Calculated properties

HfZrW2Mo2 (Imm2); PBEsol; density of states within about 0.2 eV of the Fermi energy 0.488 states/eV per atom
TiMoGe$_{2}$Si$_{2}$ (F222); PBEsol; density of states within about 0.2 eV of the Fermi energy 0.443 states/eV per atom